First-principles data

V2SnPt2Te10 (Cm) was studied in rVV10, where its density of states within about 0.4 eV of the Fermi level equals 0.567 states/eV per atom, its spin polarisation near the Fermi level equals 29.40 % and its largest spin moment on one atom equals 1.744 μB.
Ta5CoRu5Pt (Imm2) (under +4.5% shear between [010] and [001]) was studied in HSE06, where its density of states within about 0.4 eV of the Fermi level equals 0.481 states/eV per atom.